Calculated properties

| Compound | Symmetry | Case | Functional | Remark | Result |
|---|---|---|---|---|---|
| gaseous GeMe3(StBu) | - | name: (tert-butanethiolato)trimethylgermane | ωB97M-V//ωB97X-D3(BJ) | not checked against measurements; the ion is at best metastable | EA_adiab -0.61 eV; vertical detachment energy (VDE) of the anion 1.16 eV |
| Zr(NEtMe)4 adsorbed on amorphous Al2O3 with 7.2 OH per nm² | - | coverage 0.45 per nm², reacted: ZrC12H33N4 (with H from the surface, on O) | HSE06-D3//r2SCAN+rVV10 | not checked against measurements; one small patch, and a learned potential made the glass; the surface is metastable, as it has a lower form; other products may be lower | reactive adsorption energy from the gas (negative if exothermic) -2.63 eV |
| aqueous SiF3-OSi(OH)3 + OH⁻ reaction (Si–O cleavage, SiO2 cluster model) | - | 3 further explicit waters, etchant at 1 mol/L, associative path | PBE0-D3(BJ)/SMD//B3LYP-D4 | this method missed its lab check; the vibrations don't confirm a saddle | ΔG‡(TS1) vs. separated reactants (Si–O formation + H transfer, 25 °C) -16.2 kJ mol⁻¹ |
| amorphous form of Ga2O3 | - | O atom (bonded to 3 Ga; 3.01 Å from the defect) at interstitial H (charge +1; as a hydroxyl; nearest metals Ga at 2.4 Å, Ga at 2.5 Å, Ga at 2.5 Å, Ga at 2.7 Å and Ga at 2.8 Å) | HSE06 on r2SCAN geometries | such values missed their lab check; a learned potential made the glass | ¹⁷O quadrupole coupling C_Q (eQV_zz/h) 4.54 MHz |
| amorphous InGaZnO4 quenched at 270 K/ps | - | In atom (bonded to 5 O; to 6 O without the defect; 3.03 Å from the defect) at an O vacancy holding one H (charge +1; as H on metal; the missing O was bonded to 2 In and 2 Zn; nearest metals Zn at 1.7 Å, Zn at 2.0 Å, In at 2.1 Å, In at 3.0 Å and In at 3.5 Å) | HSE06 on r2SCAN geometries | such values missed their lab check, which had only other elements; a learned potential made the glass; the sign means little, as η is near 1 | ¹¹⁵In C_Q 312 MHz |
| AlN(0001), with NH2 on three in four of the top Al atoms and NH3 on the rest | - | reaction N-H* + hexyne → N-(hexyne·H)* (hexyne = 3-hexyne), 1.00 nm² cell, gas at 10 Pa | transition-state theory on optB88-vdW//r2SCAN+rVV10 | r2SCAN+rVV10 missed its lab check on sticking probabilities; a higher saddle may lie on the way; a lower path may exist; the polar slab has an unscreened field | activation energy for reaction out of the adsorbed state from the Arrhenius equation at 250 °C 1.84 eV; log10 of the rate constant from the adsorbed state in s⁻¹ at 250 °C -6.4; common logarithm of the rate coefficient for the reverse process (per second) at 250 °C -2.1; log10 of the gross forward rate per site in s⁻¹ at 250 °C, not corrected for the reverse reaction -13.4 |
| intermediate of the gas-phase ligand exchange Ru(Me-amd)2(CO)2 + Al(CH3)3 → Ru(Me-amd)(CH3)(CO)2 + Al(Me-amd)(CH3)2 | - | singlet, with both the old and the new bonds; Me-amd: N,N'-dimethylacetamidinate | PBE0-D3(BJ)//ωB97X-D3(BJ) | not checked against measurements | relative enthalpy at 298 K (vs. separated reactants) -81.7 kJ mol⁻¹ |
| isolated neutral P–Co diatomic system | - | lowest electronic state found, head-on collision, by centre-of-mass energy | scalar-relativistic Hartree-Fock | not checked against measurements | classical turning point at 1 eV 1.998 Å; classical turning point at 3 eV 1.771 Å; classical turning point at 10 eV 1.455 Å; classical turning point at 30 eV 1.161 Å; classical turning point at 100 eV 0.890 Å; classical turning point at 300 eV 0.684 Å |
| adsorbed PH3 on Ir(111) | - | - | RPBE//rev-vdW-DF2 | the same calculation in rev-vdW-DF2 missed its lab check; some starts fell apart, so it may be short-lived | adsorption energy, with more negative values meaning stronger binding -1.31 eV |
| amorphous indium-gallium oxide (3:1 In:Ga) | - | O atom (bonded to 3 In and 1 Ga; 2.78 Å from the defect) at an O vacancy (charge +2; the missing O was bonded to 4 In; nearest metals In at 2.0 Å, In at 2.2 Å, In at 2.3 Å, In at 3.0 Å and Ga at 3.2 Å) | HSE06 on r2SCAN geometries | such values missed their lab check; a learned potential made the glass | ¹⁷O quadrupole coupling C_Q (eQV_zz/h) 4.50 MHz |
| clean W(110) surface | - | reaction [C2H5O]* + Mo(CO)6 → [C2H5O]Mo(CO)5* + CO at a full inhibitor layer of ethanol (bound by EtOH → C2H5O* + ½ H2; 6.7 per nm²), 1.48 nm² cell | r2SCAN+rVV10 | not checked against measurements; from a constrained structure, not a true saddle | TS energy relative to separated reactants 4.35 eV; Ea from the adsorbed state 4.77 eV |
| H_i near the a-Al2O3/a-In3GaZn2O8 interface | - | 6.8 Å into the amorphous In3GaZn2O8 from interface 2, bonded to 1 O at charge +1, bonded to 1 In + 1 Zn at charge -1 | HSE06 | one site in one model; one charge is only metastable; this method missed its lab check | Et − Ev (+1/-1), a-In3GaZn2O8 3.51 eV; (+1/-1) charge transition level below the CBM of amorphous In3GaZn2O8 -1.24 eV; Et − Ev (+1/-1), a-Al2O3 3.97 eV; (+1/-1) charge transition level below the CBM of amorphous Al2O3 1.47 eV |
| As DB with one Al, one Ga and one In back bond near the Al2O3/As-terminated In0.5Ga0.5As(001) interface | - | 1.0 Å into the In0.5Ga0.5As from interface 2, the lower As-terminated (001) face of In0.5Ga0.5As against Al2O3, total charge +1, reaction: As-H + H on an anion → bare As + H2 | HSE06 | one path at one site in one model; the bonds that change differ from those named; an end point may not be fully relaxed; more than one step, with one saddle converged; the path dips below its start; a lower spin state wasn't relaxed; not checked against measurements | ΔE‡ (forward) 1.33 eV |
| oxygen vacancy in amorphous In–Ga–Zn–O (In:Ga:Zn = 5:1:6) | - | 162-atom sample no. 4 | DD-PBE0 + transition-state theory with r2SCAN prefactors | a learned potential made the glass; not checked against measurements | Ea(D) of the defect (q = +2, 100–400 °C) 1.29 eV; log10 D0 (cm²/s), q = +2, 100–400 °C -1.3 |
| the aqueous conversion of [Sn(OH)4(H2O)2] (distorted octahedral, singlet) to [Sn(OH)4] (tetrahedral, singlet) | - | balanced by liquid water | r2SCAN-D4/SMD//B3LYP-D4 with no outer waters | not checked against measurements | standard Gibbs energy change (ΔG°, 25 °C) 22.8 kJ mol⁻¹ |
| adsorbed CH3NCH on Mo(110) | - | - | optB88-vdW//rev-vdW-DF2 | the same calculation in rev-vdW-DF2 missed its lab check | formation energy (gas-phase references: CH4, NH3, H2) 0.52 eV |
| the reaction Co(iPr-amd)2(g) + 4 SiH3Cl(g) → CoSi2(s) + 2 CH3CCH(g) + 2 SiCl2(g) + 4 CH3CN(g) + C2H4(g) + 11 H2(g) | - | iPr-amd: N,N'-diisopropylacetamidinate | optB88-vdW//rev-vdW-DF2 | this method missed its lab check, putting depositions too far uphill | ΔE_elec of reaction 11.34 eV; reaction free energy ΔG(T = 200 °C, pi = 1 bar for each gas) -0.84 eV; reaction free energy ΔG(T = 300 °C, pi = 1 bar for each gas) -2.96 eV; reaction free energy ΔG(T = 400 °C, pi = 1 bar for each gas) -5.10 eV |
| bilayer of WSSe (Se-W-S from the bottom) on MoSSe (Se-Mo-S from the bottom) in AbA AbA stacking | - | sites lettered from the bottom, anions in capitals, strained to a common lattice | rev-vdW-DF2 | not checked against measurements; sensitive to the choice of valence shells | energy relative to AbA BcB stacking 68.19 meV per unit cell; d_int (distance between the layers' facing atomic planes) 3.701 Å |
| the gas-phase reaction CHCCHCHCHO → CHCCHCHCO + H | - | - | a collision-limit estimate on ωB97M-V//PBE0-D3(BJ) with Lindemann falloff | not checked against measurements | log k upper limit (base 10, k in s⁻¹) at 300 °C and 100 Pa N2 -13.9 |
| amorphous 1:3:2 indium-gallium-zinc oxide | - | O atom (neighbours Ga at 1.87 Å (which has 3 O), Ga at 1.88 Å (4 O), In at 2.16 Å (5 O); 2.95 Å from the defect) at an O vacancy holding one H (charge 0; as H on metal; the missing O was bonded to 3 Ga; nearest metals Ga at 1.9 Å, Ga at 1.9 Å, Ga at 2.5 Å, Ga at 3.3 Å and Ga at 3.3 Å) | LAK on r2SCAN geometries | a learned potential made the glass; this form is never the stable one in HSE06 | local s spin magnetization inside the PAW sphere 0.009 electrons; np↑ − np↓ within the atomic PAW sphere 0.085 electrons |
| porous OSG low-k dielectric (SiCOH) with Si:CH3 = 3:2 (represented by Si27C18O45H54) | - | reaction Si-CH3 + H2 → Si-H + CH4 of one molecule with one Si-CH3 bond, at one 1.84 Å bond picked as typical, with the attacked Si bonded to 3 O and 1 C, and the leaving C to 3 H and 1 Si at angles of 111°, 111° and 112° to the bond | r2SCAN on r2SCAN+rVV10 geometries | not checked against measurements; the glass is a bond-switching model | energy of the pre-reaction complex relative to the gas-phase molecule and the bare glass 0.00 eV |
| Sc-doped rocksalt AlN with 20.8% of the cation sites substituted | - | stress-free, one quasi-random Al38Sc10N48 cell | r2SCAN+rVV10 | - | Al effective coordination number 5.9; mean bond distance of Al to its bonded neighbours 2.049 Å; Sc effective coordination number 5.9; mean bond distance of Sc to its bonded neighbours 2.147 Å; N effective coordination number 5.9; mean bond distance of N to its bonded neighbours 2.066 Å |
| ferroelectric LiNbO3 | R3c, #161 | Hf substituting for Li | HSE06 | this charge state isn't settled | distance between Hf and its nearest neighbor O in the +3 charge state 2.04 Å; distance of the Hf atom from the lattice site, charge +3 0.03 Å; distance between Hf and its nearest neighbor O in the +2 charge state 2.02 Å; distance of the Hf atom from the lattice site, charge +2 0.02 Å |
| the aqueous cleavage of the Si-Ge bond of SiHF2-GeH3 (a cluster model of SiGe) by F⁻ | - | 3 further explicit waters, etchant at 1 mol/L, associative path | ωB97M-V/C-PCM//B3LYP-D4 | this method missed its lab check; no saddle was found, so a constrained structure stands in for it; in ωB97M-V/SMD it lies below a neighboring minimum, so is no barrier from that side | G_rel of the 1st TS (forming Si–F bond, 25 °C, zero at separated reactants) 36.2 kJ mol⁻¹ |